Calculated properties

Within DFT (PBEsol), orthorhombic Co<sub>3</sub>PdB<sub>2</sub> (space group Fmm2) (-3% uniaxial strain along [001]) is found to have an electronic DOS in a window of about ±0.2 eV centered on the Fermi energy of 1.141 states/eV per atom, a spin polarization around the Fermi energy of -56.86 %, a largest local spin magnetic moment μ<sub>spin</sub> of 0.938 μ_B, a total energy per atom referenced to zero strain of 7.219 meV atom⁻¹ and a uniaxial normal stress (compression negative) of -8.723 GPa. Within DFT-LDA, WSbI (space group P-6m2) (on the lattice of WBiI) is found to have an electronic DOS in a window of about ±0.2 eV centered on the Fermi energy of 0.987 states/eV per atom. monoclinic TaWC (space group C2/m) (-3.6% biaxial strain in the (001) plane) was studied in DFT (PBE), where its electronic DOS in a window of about ±0.2 eV centered on the Fermi energy equals 0.327 states/eV per atom, its total energy per atom referenced to zero strain equals 73.75 meV atom⁻¹ and its mean in-plane normal stress in the tension-positive convention equals -25.58 GPa. CaTi2S4 (space group C2/m) was studied in DFT (PBEsol), where its electronic DOS in a window of about ±0.2 eV centered on the Fermi energy equals 0.588 states/eV per atom and its energy relative to the P2/m phase equals 13.83 meV atom⁻¹.